| Crystal | Symmetry | Case | Functional | Remark | Result |
|---|---|---|---|---|---|
| Al1 Ir1 Ru1 Ti1 | P4mm, no. 99 | (110) biaxial strain, ε_∥ = +3.6%, ε_⊥ = 0 | DFT (PBEsol) | - | strain-induced change in total energy 56.00 meV/atom; average in-plane stress (σ_xx + σ_yy)/2 (tensile > 0) 16.82 GPa |
| N1 Sc1 | Fm-3m, no. 225 | +2% axial strain along [111] at fixed cross-section | MACE-MPA-0 (machine-learned potential) | - | strain-induced change in total energy 6.009 meV/atom; uniaxial normal stress (compression negative) 8.288 GPa |
| ZrSiS | P4/nmm | -0.8% biaxial strain in the (110) plane | DFT (PBEsol) | - | strain-induced change in total energy 2.551 meV/atom; average in-plane stress (σ_xx + σ_yy)/2 (tensile > 0) -2.798 GPa |
| As1 Nb1 P1 Ta1 | Imm2, no. 44 | [010] axis strained uniaxially by +0.8% | PET-OMat-S (machine-learned potential) | - | strain-induced change in total energy 0.627 meV/atom; uniaxial normal stress (compression negative) 1.483 GPa |
| TaPbSe2 | P-6m2 | -1% uniaxial strain along [11-20] | DFT-LDA | doubtful | strain-induced change in total energy 0.827 meV/atom |
| N3 Ta1 Ti1 W1 | Cm, no. 8 | [010] axis strained uniaxially by -0.5% | CHGNet 0.3.0 (machine-learned potential) | - | strain-induced change in total energy 0.155 meV/atom; uniaxial normal stress (compression negative) -1.018 GPa |
| half-Heusler TiPtSn | - | (001) biaxial strain, ε_∥ = +3%, ε_⊥ = 0 | DFT (PBE) | - | strain-induced change in total energy 29.43 meV/atom; average in-plane stress (σ_xx + σ_yy)/2 (tensile > 0) 7.811 GPa |
| Se6 Sn2 V1 | - | sheet, +3% in-plane biaxial strain | MACE-MPA-0 (machine-learned potential) | - | strain-induced change in total energy 13.37 meV/atom; mean in-plane stress (σ_xx + σ_yy)/2 (negative in compression) 1.596 N/m |
| 4H-ZnS | P63mc | +3.6% biaxial strain in the (0001) plane, other dimensions held | DFT (PBE) | - | strain-induced change in total energy 24.20 meV/atom; average in-plane stress (σ_xx + σ_yy)/2 (tensile > 0) 5.133 GPa |
| Rb4TiPtBr12 | P-3m1 | +0.8% biaxial strain in the (0001) plane | DFT (PBEsol) | - | strain-induced change in total energy 0.371 meV/atom; average in-plane stress (σ_xx + σ_yy)/2 (tensile > 0) 0.286 GPa |
| gamma-Si3N4 | - | +3.6% shear, axes [001] and [110] | GFN1-xTB (tight binding) | - | strain-induced change in total energy 7.498 meV/atom; shear component of the stress tensor 7.396 GPa |
| Al4 S1 Se1 Te2 | P3m1, no. 156 | [1-100] axis strained uniaxially by +2% | PET-MAD-S 1.6+D3(BJ) (machine-learned potential) | - | strain-induced change in total energy 2.391 meV/atom; uniaxial normal stress (compression negative) 1.457 GPa |
| ordered Sn0.125Ge0.75Si0.125 | Cm, no. 8 | (001) biaxial strain, ε_∥ = +3%, ε_⊥ = 0 | DFT (PBEsol) | doubtful | strain-induced change in total energy 19.42 meV/atom |
| Al1 Ga5 N6 | Cm, no. 8 | -0.8% (001) biaxial strain | PET-OMAD-S (machine-learned potential) | - | strain-induced change in total energy 1.555 meV/atom; average in-plane stress (σ_xx + σ_yy)/2 (tensile > 0) -2.786 GPa |
| F1 Li2 | P-3m1, no. 164 | [11-20] axis strained uniaxially by -1.6% | DFT (PBEsol) | - | strain-induced change in total energy 0.950 meV/atom; uniaxial normal stress (compression negative) -1.193 GPa |
| MgZnO2 | P3m1 | -3% biaxial strain in the (0001) plane | rigid-ion Morse (force field) | - | strain-induced change in total energy 11.82 meV/atom; average in-plane stress (σ_xx + σ_yy)/2 (tensile > 0) -5.659 GPa |